Simulation summary

Q: What does r2SCAN give for polar orthorhombic (Pca21) ZrO2 with Ce on 12.5% of the cation sites, with the dopants filling adjacent cation planes in turn, normal to the polar phase's b axis (stress-free, Zr28Ce4O64 cell) (remark: not checked against measurements)?
A: The Hill bulk modulus is 201 GPa and the Hill shear modulus is 96 GPa.

Q: What does PBEsol give for polar orthorhombic HfO2 (space group Pca2_1) with 12.5% of the cations replaced by Ga and 12.5% by Ta (zero pressure, one Hf24Ga4Ta4O64 SQS) (remark: not checked against measurements; uncertain, as one strain is very soft)?
A: The Hill bulk modulus is 174 GPa and the Hill shear modulus is 93 GPa.

Q: What does HSE06 give for Hf0.5Zr0.5O2 (polar orthorhombic Pca2₁) doped with Be on 9.38% of the cation sublattice and charge-balanced by vacancies on 4.69% of O sites (zero pressure, one Zr15Hf14Be3O61 SQS) (remark: not checked against measurements)?
A: The Hill bulk modulus is 190 GPa and the Hill shear modulus is 89 GPa.

Task: estimate the r2SCAN result for polar orthorhombic (Pca21) ZrO2 with Gd on 6.25% of the cation sites and F on 3.12% of the anion sites (stress-free, one quasi-random Zr30Gd2O62F2 cell) (remark: not checked against measurements).
Answer: Hill bulk modulus 199 GPa and Hill shear modulus 100 GPa

Task: estimate the r²SCAN+rVV10 result for W-doped t-HfO2 (P42/nmc) with 12.5% of cation sites substituted and 6.25% of cation sites vacant for charge compensation (zero pressure, one Hf26W4O64 SQS) (remark: not checked against measurements; the tetragonal cell is distorted, and is tetragonal only on average).
Answer: Hill bulk modulus 199 GPa and Hill shear modulus 75 GPa

Task: estimate the r2SCAN result for polar orthorhombic (Pca21) HfO2 with Gd on 6.25% of the cation sites, Ce on 3.12% of the cation sites and compensating vacancies on 1.56% of the O sites (stress-free, one quasi-random Hf29Gd2CeO63 cell) (remark: not checked against measurements).
Answer: Hill bulk modulus 209 GPa and Hill shear modulus 104 GPa

Task: estimate the HSE06 result for Y-doped ferroelectric orthorhombic ZrO2 (Pca2_1, 12.5% of cation sites) with charge-compensating vacancies on 3.12% of the O sites and the dopants successively filling adjacent cation planes perpendicular to the a axis (no applied stress or strain, modeled with a Zr28Y4O62 cell) (remark: not checked against measurements; the polar phase is strongly distorted).
Answer: Hill bulk modulus 196 GPa and Hill shear modulus 87 GPa

Task: estimate the LDA result for the polar Pca2₁ phase of HfO2 with 25 cat.% Zr (zero pressure, one Hf24Zr8O64 SQS) (remark: not checked against measurements).
Answer: Hill bulk modulus 236 GPa and Hill shear modulus 118 GPa

Task: estimate the PBEsol result for HfO2 (polar orthorhombic Pca2₁) doped with Be on 9.38% of the cation sublattice and charge-balanced by vacancies on 4.69% of O sites (zero pressure, one Hf29Be3O61 SQS) (remark: not checked against measurements; the polar phase is strongly distorted; a more distorted form of the stress-free polar phase is lower).
Answer: Hill bulk modulus 191 GPa and Hill shear modulus 83 GPa

Q: What does r²SCAN+rVV10 give for Hf0.5Zr0.5O2 in the tetragonal P42/nmc phase with 3.12% anion-site N substitution and compensating vacancies on 1.56% of the O sites (zero pressure, one Hf16Zr16O61N2 SQS) (remark: not checked against measurements)?
A: The Hill bulk modulus is 180 GPa and the Hill shear modulus is 66 GPa.

Q: What does r2SCAN give for charge-compensated Gd/Ga co-doped polar orthorhombic ZrO2 (Pca2_1) with Gd on 6.25% and Ga on 6.25% of cation sites and vacancies on 3.12% of O sites (zero pressure, one Zr28Gd2Ga2O62 SQS) (remark: not checked against measurements; uncertain, as one strain is very soft)?
A: The Hill bulk modulus is 163 GPa and the Hill shear modulus is 57 GPa.

Q: What does PBEsol give for polar orthorhombic HfO2 (space group Pca2_1) with 3.12% of the cations replaced by Al and 3.12% by V (zero pressure, one Hf30AlVO64 SQS) (remark: not checked against measurements)?
A: The Hill bulk modulus is 195 GPa and the Hill shear modulus is 100 GPa.

Q: What does LDA give for Hf0.5Zr0.5O2 (polar orthorhombic Pca2₁) doped with B on 6.25% of the cation sublattice and charge-balanced by vacancies on 1.56% of O sites (zero pressure, one Hf15Zr15B2O63 SQS) (remark: not checked against measurements; uncertain, as one strain is very soft)?
A: The Hill bulk modulus is 211 GPa and the Hill shear modulus is 93 GPa.

Q: What does r²SCAN+rVV10 give for the P21/c monoclinic phase of ZrO2 with Te dopants occupying 6.25% of cation sites (zero pressure, one Zr30Te2O64 SQS) (remark: not checked against measurements)?
A: The Hill bulk modulus is 184 GPa and the Hill shear modulus is 88 GPa.

Task: estimate the LDA result for polar orthorhombic ZrO2 (space group Pca2_1) with 3.12% of the cations replaced by Mg and 3.12% by W (zero pressure, one Zr30MgWO64 SQS) (remark: not checked against measurements).
Answer: Hill bulk modulus 216 GPa and Hill shear modulus 106 GPa

Task: estimate the r2SCAN result for ZrO2 (polar orthorhombic Pca2₁) doped with Lu on 12.5% of the cation sublattice and charge-balanced by vacancies on 3.12% of O sites (zero pressure, one Zr28Lu4O62 SQS) (remark: not checked against measurements; uncertain, as one strain is very soft).
Answer: Hill bulk modulus 201 GPa and Hill shear modulus 84 GPa

Task: estimate the r²SCAN+rVV10 result for monoclinic (P21/c) Hf0.5Zr0.5O2 with Si on 3.12% of the cation sites and uncompensated vacancies on 3.12% of the O sites (stress-free, one quasi-random Zr16Hf15SiO62 cell) (remark: not checked against measurements).
Answer: Hill bulk modulus 161 GPa and Hill shear modulus 87 GPa

Q: What does r2SCAN give for the polar Pca2₁ phase of ZrO2 with 3.12 cat.% Ce (zero pressure, one Zr31CeO64 SQS) (remark: not checked against measurements)?
A: The Hill bulk modulus is 204 GPa and the Hill shear modulus is 104 GPa.

Q: What does PBEsol give for the polar Pca2₁ phase of HfO2 with 25 cat.% Sn (zero pressure, one Hf24Sn8O64 SQS) (remark: not checked against measurements)?
A: The Hill bulk modulus is 136 GPa and the Hill shear modulus is 93 GPa.

Q: What does r²SCAN+rVV10 give for monoclinic (P21/c) HfO2 with La on 6.25% and Gd on 6.25% of cation sites and compensating vacancies on 3.12% of O sites (zero pressure, one Hf28La2Gd2O62 SQS) (remark: not checked against measurements)?
A: The Hill bulk modulus is 172 GPa and the Hill shear modulus is 90 GPa.

Q: What does LDA give for Hf0.5Zr0.5O2 (polar orthorhombic Pca2₁) doped with Bi on 18.8% of the cation sublattice and charge-balanced by vacancies on 4.69% of O sites (zero pressure, one Hf13Zr13Bi6O61 SQS) (remark: not checked against measurements; the polar phase is strongly distorted; uncertain, as one strain is very soft)?
A: The Hill bulk modulus is 196 GPa and the Hill shear modulus is 78 GPa.

Task: estimate the r2SCAN result for polar orthorhombic (Pca21) HfO2 with Al on 12.5% of the cation sites and compensating vacancies on 3.12% of the O sites (stress-free, one quasi-random Hf28Al4O62 cell) (remark: not checked against measurements; a more distorted form of the stress-free polar phase is lower; uncertain, as one strain is very soft).
Answer: Hill bulk modulus 162 GPa and Hill shear modulus 75 GPa

Q: What does r²SCAN+rVV10 give for monoclinic P21/c ZrO2 with 18.8% cation-site Lu doping and 4.69% of O sites vacant for charge compensation (zero pressure, one Zr26Lu6O61 SQS) (remark: not checked against measurements; the monoclinic phase is strongly distorted)?
A: The Hill bulk modulus is 161 GPa and the Hill shear modulus is 75 GPa.

Task: estimate the r2SCAN result for cation–anion codoped Pca2₁ HfO2 (Al on 6.25% of cation sites, F on 3.12% of anion sites) (zero pressure, one Hf30Al2O62F2 SQS) (remark: not checked against measurements).
Answer: Hill bulk modulus 199 GPa and Hill shear modulus 101 GPa

Task: estimate the r²SCAN+rVV10 result for charge-compensated Al/Ti co-doped polar orthorhombic Hf0.5Zr0.5O2 (Pca2_1) with Al on 12.5% and Ti on 6.25% of cation sites and vacancies on 3.12% of O sites (zero pressure, one Hf13Zr13Al4Ti2O62 SQS) (remark: not checked against measurements; a more distorted form of the stress-free polar phase is lower; uncertain, as one strain is very soft).
Answer: Hill bulk modulus 156 GPa and Hill shear modulus 74 GPa

Task: estimate the r²SCAN+rVV10 result for monoclinic (P21/c) HfO2 with Y on 6.25% and Sc on 6.25% of cation sites and compensating vacancies on 3.12% of O sites (zero pressure, one Hf28Y2Sc2O62 SQS) (remark: not checked against measurements).
Answer: Hill bulk modulus 202 GPa and Hill shear modulus 95 GPa

Task: estimate the r2SCAN result for the polar Pca2₁ phase of HfO2 with 50 cat.% Zr (zero pressure, one Hf16Zr16O64 SQS) (remark: not checked against measurements).
Answer: Hill bulk modulus 214 GPa and Hill shear modulus 113 GPa

Q: What does r2SCAN give for polar orthorhombic ZrO2 (space group Pca2_1) with 6.25% of the cations replaced by In and 6.25% by Ta (zero pressure, one Zr28In2Ta2O64 SQS) (remark: not checked against measurements)?
A: The Hill bulk modulus is 196 GPa and the Hill shear modulus is 103 GPa.

Q: What does HSE06 give for Hf0.5Zr0.5O2 (polar orthorhombic Pca2₁) doped with Fe on 12.5% of the cation sublattice and charge-balanced by vacancies on 3.12% of O sites (zero pressure, one Hf14Zr14Fe4O62 SQS) (remark: not checked against measurements)?
A: The Hill bulk modulus is 180 GPa and the Hill shear modulus is 84 GPa.

Task: estimate the PBEsol result for cation–anion codoped Pca2₁ Hf0.5Zr0.5O2 (La on 3.12% of cation sites, F on 1.56% of anion sites) (zero pressure, one Zr16Hf15LaO63F SQS) (remark: not checked against measurements).
Answer: Hill bulk modulus 208 GPa and Hill shear modulus 103 GPa

Q: What does PBEsol give for HfO2 (polar orthorhombic Pca2₁) doped with Sr on 3.12% of the cation sublattice and charge-balanced by vacancies on 1.56% of O sites (zero pressure, one Hf31SrO63 SQS) (remark: not checked against measurements)?
A: The Hill bulk modulus is 209 GPa and the Hill shear modulus is 105 GPa.

Q: What does r²SCAN+rVV10 give for monoclinic (P21/c) ZrO2 with Yb on 6.25% of the cation sites and compensating vacancies on 1.56% of the O sites (stress-free, one quasi-random Zr30Yb2O63 cell) (remark: not checked against measurements)?
A: The Hill bulk modulus is 172 GPa and the Hill shear modulus is 90 GPa.